DFT results

Zr₂Ag in I4/mmm, no. 139, substitutional gold on the silver site, on 1 of 9 sublattice sites
functional: r2SCAN meta-GGA
N(E) within ~0.4 eV of EF: 0.653 states/eV per atom

NbCr₂Se₆, two-dimensional crystal
functional: DFT-LDA
N(E) within ~0.4 eV of EF: 0.628 states/eV per atom
spin polarization P close to the Fermi level: 32.34 %
maximum local spin moment: 2.189 Bohr magnetons

AlB2-type zirconium diboride
functional: WC
N(E) within ~0.4 eV of EF: 0.104 states/eV per atom

Ti6CoIn2 in P-62m, Sn substituting for In, 1 in 6
functional: SOGGA11
N(E) within ~0.4 eV of EF: 1.339 states/eV per atom

MnPt₄Co₂Ni₂ in Immm, no. 71
functional: r²SCAN+rVV10
N(E) within ~0.4 eV of EF: 0.830 states/eV per atom
spin polarization P close to the Fermi level: -39.92 %
maximum local spin moment: 3.815 Bohr magnetons

BaSn₂Ge₂ in I4/mmm, no. 139, neutral interstitial carbon atom, 25-atom host supercell
functional: GGA-PBEsol
remark: doubtful
N(E) within ~0.4 eV of EF: 0.396 states/eV per atom

CaRhN in P4₂/mmc, no. 131, neutral missing rhodium atom, 24-atom host supercell
functional: GGA-PBEsol
N(E) within ~0.4 eV of EF: 0.525 states/eV per atom

Ruddlesden–Popper bilayer strontium ruthenate in Ccce, no. 68
functional: vdW-DF-cx
N(E) within ~0.4 eV of EF: 0.506 states/eV per atom
spin polarization P close to the Fermi level: -20.09 %
maximum local spin moment: 1.058 Bohr magnetons

β-diniobium carbide, substitutional bismuth on the niobium site, on 1 of 18 sublattice sites
functional: DFT-LDA
N(E) within ~0.4 eV of EF: 0.501 states/eV per atom

Hf₂Nb₂VC₅ in R3m, no. 160, substitutional titanium on the vanadium site, on 1 of 4 sublattice sites
functional: HSE06 hybrid DFT
N(E) within ~0.4 eV of EF: 0.254 states/eV per atom

Mg₄Au₂Sn in R3̄m, no. 166
functional: PBEsol+D3(BJ)
N(E) within ~0.4 eV of EF: 0.333 states/eV per atom

SrAgSi in P6₃/mmc, no. 194, neutral missing silver atom, 24-atom host supercell
functional: HSE06 hybrid DFT
N(E) within ~0.4 eV of EF: 0.577 states/eV per atom

ZrTi2NbN4 in P4mm, Sn substituting for Ti (site 1 of 2), 1 in 8
functional: GGA-PBEsol
N(E) within ~0.4 eV of EF: 0.417 states/eV per atom

Rh₂PtAl₄ in C2/m, no. 12
functional: HSE06 hybrid DFT
N(E) within ~0.4 eV of EF: 0.227 states/eV per atom

Ba₂VS₄ in P2₁/m, no. 11, substitutional indium on the vanadium site, on 1 of 4 sublattice sites
functional: GGA-PBEsol
N(E) within ~0.4 eV of EF: 0.338 states/eV per atom
spin polarization P close to the Fermi level: 69.58 %
total spin moment per cell: 2 Bohr magnetons
maximum local spin moment: 0.661 Bohr magnetons

V₁₅Ru in Pm3̄m, no. 221, neutral missing vanadium atom (site 2 of 4), 32-atom host supercell
functional: r²SCAN+SOC
N(E) within ~0.4 eV of EF: 1.341 states/eV per atom